HSE06 gives AgAsCsRb in P21/m an E_form of -0.4 eV per atom.
PBEsol gives SeSnTe in I212121 (remark: doubtful: it relaxed to a cell whose proportions differ from the given one's by over 8%) an E_form of -0.1 eV per atom.
PET-MAD-S 1.6 (machine-learned potential) gives CGa2V6 in I4/mmm an E_form of -0.4 eV per atom.
LDA gives MnIrNiAl in Pmmm an E_form of -0.4 eV per atom.
PET-OMat-S (machine-learned potential) predicts that CuLa4Ru3 in Pmm2 has an E_form of -0.2 eV per atom.
rev-vdW-DF2 gives ordered SnSe0.5Te0.5 in Cm an E_form of -0.4 eV per atom.
SevenNet-l3i5 (machine-learned potential) predicts that Au6In2Sb in C2/m has an E_form of -0.1 eV per atom.
MS-PBEl gives C2CaCoOs in I-4m2 an E_form of 0.2 eV per atom.